DFT results

With PBEsol on HSE06 geometries, we obtain for W_i in monoclinic HfO2 (charge -3, spin 1/2, about C1 symmetry, nucleus: Hf with 7 O at 2.05 to 2.24 Å, 4.4 Å from the atom with the most spin) (remark: this charge is never the stable one) a net spin on the atom (in its Voronoi cell) of 0.010 electrons.
Calculations on wz-GaN with a cation-site Lu concentration of 4.17% (stress-free, one quasi-random Ga46Lu2N48 cell) with DFT (r2SCAN) (remark: not checked against measurements) yield a longitudinal sound speed along c at open circuit of 7.72 km/s.
With DD-PBE0 on HSE06 geometries, we obtain for the V_P-V_Ga complex in GaP (charge -1, spin 1/2, about Cs symmetry, nucleus: Ga with 4 P at 2.36 to 2.38 Å, 3.73 Å from the atom with the most spin, mean of 2 alike) (remark: this charge is never the stable one; the isotropic part lacks core polarization) an isotropic ⁶⁹Ga hyperfine coupling a of 41.2 MHz and an axial ⁶⁹Ga hyperfine coupling b (A∥ = a + 2b) of 2.02 MHz.
Calculations on one Xe atom in phosphosilicate glass with one P to eight Si (modelled as Si32P4O74) (at one cell's bottleneck, in a ring of 8 Si and 8 O atoms, centred 1.81 Å from the nearest atom of the undisturbed glass, closest contact Xe to O 2.74 Å) with r2SCAN+rVV10 (remark: the glass is a bond-switching model) yield a length of the hop over the barrier of 5.0 Å, a largest net move of an atom of the glass in the hop over the barrier of 0.8 Å, a barrier of that single hop from its shallower side (at coarser settings) of 1.75 eV and a barrier of that single hop from its deeper side (at coarser settings) of 1.89 eV.
With ωB97M-V//ωB97X-D3(BJ), we obtain for the gas-phase formation of Si(CH3)3(NHNH2) and HCl from SiCl(CH3)3 and N2H4 by protonolysis a reaction enthalpy at 298 K of 52.9 kJ/mol, a Gibbs energy of reaction at 100 °C and 1 bar of 54.1 kJ/mol, a Gibbs energy of reaction at 200 °C and 1 bar of 54.4 kJ/mol, a Gibbs energy of reaction at 300 °C and 1 bar of 54.6 kJ/mol and a Gibbs energy of reaction at 400 °C and 1 bar of 54.6 kJ/mol.
With rev-vdW-DF2, we obtain for the reaction TiCp(NH)Cl* → TiCpNCl* + H* on N/Ti-terminated TiN(100) (remark: this method missed its lab check) an activation barrier from the adsorbed reactant of 1.48 eV.
Calculations on a BN monolayer on a polar single-layer CuInP2Se6 substrate (√7×√7 on 1×1 cells, rotated by 19°, the polar layer strained to fit, the polar layer's dipole away from BN, which lies on its side without the Cu) with rev-vdW-DF2 (remark: not checked against measurements) yield a calculated band gap of 0.74 eV.
Calculations on interstitial B in alpha-quartz SiO2 (P3221) (charge +2, spin 1/2, about C1 symmetry, nucleus: O with 1 B at 1.54 Å and 2 Si at 1.71 to 1.76 Å, 1.54 Å from the atom with the most spin) with r2SCAN on HSE06 geometries (remark: this charge is never the stable one) yield a quadrupole coupling eQVzz/h of ¹⁷O of 6.22 MHz and a net spin on the atom (in its Voronoi cell) of 0.038 electrons.
Calculations on the gas-phase reaction Ir(hfac)(cod) → Ir(cod) + hfac (cod: 1,5-cyclooctadiene, hfac: hexafluoroacetylacetonato) with a collision-limit estimate on ωB97M(2)//PBE0-D3(BJ) (remark: not checked against measurements) yield a log10 of an upper bound on the high-pressure rate constant in s⁻¹ (200 °C) of -38.1, a log10 of an upper bound on the high-pressure rate constant in s⁻¹ (300 °C) of -27.5 and a log10 of an upper bound on the high-pressure rate constant in s⁻¹ (400 °C) of -20.1.
With rev-vdW-DF2, we obtain for the reaction Ru(Me-amd)2(CO)2* + O* → Ru(CH3NC(CH3)NCH2)(Me-amd)(CO)2* + OH* on Ru(10-11) (Me-amd: N,N'-dimethylacetamidinate) (remark: this method puts whole depositions too far uphill) a reaction energy (each species adsorbed separately) of -0.02 eV.
With r2SCAN on r2SCAN+rVV10 geometries, we obtain for a surface Si atom (bonded to 3 Si and 4 Ti, and to C of the adsorbate; 0.1 Å above the adsorbate-free surface's top heavy atom) beside intact adsorbed pyrrole on bare C54-TiSi2(001) (coverage 0.64 per nm²) (remark: the thin slab distorts; the surface is metastable, as it has a lower form) a Bader charge of Si (ground state) of 0.08 e and a Bader charge of Si (with the core hole, counting its charge) of -0.65 e.
Calculations on the reaction Al(HCOO)2* + F* + HCOOH(g) → Al(HCOO)3* + HF(g) at a top Al atom (originally bonded to 2 O and 2 F) on amorphous Al2O3 (7.2 F nm⁻²) (1.11 nm² cell) with HSE06-D3(BJ)//r2SCAN+rVV10 (remark: not checked against measurements; a state may be metastable; one patch of a glass that a learned potential made; the surface is metastable, as it has a lower form) yield a reaction energy of the ligand's uptake of -0.20 eV.